| Crystal | Symmetry | Case | Method | Remark | Result |
|---|---|---|---|---|---|
| tetragonal WV2 | I4/mmm | - | r2SCAN | - | density of states within about 0.2 eV of the Fermi level 1.157 states/eV per atom; mean Fermi velocity 4.220 10⁵ m/s |
| cubic AlCuNiTi | F-43m | at 8 gigapascals | optB88-vdW | - | density of states within about 0.2 eV of the Fermi level 0.500 states/eV per atom; mean Fermi velocity 3.182 10⁵ m/s |
| MoGeO2 | R-3m | -1% uniaxial strain along [11-20] | r2SCAN | doubtful | density of states within about 0.2 eV of the Fermi level 0.326 states/eV per atom |
| tetragonal AuTiZr2 | P4/mmm | (100) plane strained biaxially by +0.8% | r2SCAN | - | density of states within about 0.2 eV of the Fermi level 0.854 states/eV per atom; energy relative to the unstrained cell 1.345 meV/atom; mean in-plane stress, positive in tension 1.474 GPa |